Calculated properties

At the HSE06 level, Al at the C position in silver tetracyanoborate [P-43m, #215] (1/16 substitution) shows a theoretical gap between filled and empty levels of 2.617 eV, a net spin moment of the cell of 1 μB and a largest spin moment on one atom of 0.650 μB.